First-principles data

GdAs (Fm-3m) by DFT-PBEsol → 300 K current-weighted mean free path of conduction electrons 24 nm, unsigned degree of spin polarization of the electric current 0.0 %
Ca2MnGeO6 (P21/c), at 300 K by r2SCAN+U → phonon thermal conductivity 7.7 W m-1 K-1, lattice contribution to thermal conductivity in the isotopically pure limit 7.7 W m-1 K-1, κL at 100 nm grain size 5.4 W m-1 K-1, lattice contribution to the thermal diffusivity 2.5 mm²/s, isochoric volumetric heat capacity 3.06 MJ/(m³ K), anharmonic linewidth/frequency (heat-capacity-weighted, %) 1.9
NbCrS5 (P21/m), for T = 300 K by r2SCAN+rVV10 → force from third-order IFCs as % of that from second-order IFCs at classical thermal displacements 17, percentage contribution of four-phonon processes to the scattering of heat-carrying phonons 4, coherences' conductivity κC as a percentage of total lattice thermal conductivity 2
V2Ca4O9 (P-3c1), p-type carriers by r2SCAN with spin–orbit coupling (remark: The holes are so heavy that they may hop rather than move in bands, which the calculation assumes) → S (300 K, doping 1e+18 cm⁻³) 821 μV K⁻¹, S (300 K, doping 1e+19 cm⁻³) 623 μV K⁻¹, S (300 K, doping 1e+20 cm⁻³) 424 μV K⁻¹, S (300 K, doping 1e+21 cm⁻³) 225 μV K⁻¹